gaseous Se(tBu)2⁻, doublet, in loosely held pieces, anion of: bis(tert-butyl)selenium by ωB97X-D3(BJ) (remark: the ion is at best metastable) → shortest Se-C distance 1.978 Å